DFT results

[DFT (LDA)] MgY5Sc4 (space group P4/mmm, tetragonal), (1 0 1) face, d_slab = 10.2 Å: mean density of states in a window of roughly ±0.2 eV centred on EF = 1.771 states/eV per atom
[DFT-r2SCAN] IrCoGa2 (space group Fm-3m, cubic), neutral iridium-on-cobalt antisite defect, 32-site supercell (remark: doubtful): net spin magnetization integrated over the cell = 6.715 μB